Simulation summary

SnPbSTe (Pm), 2 + 2 superlattice by DFT-PBE => mean distance from Pb to its nearest neighbour 2.822 Å, mean distance from Sn to its nearest neighbour 2.717 Å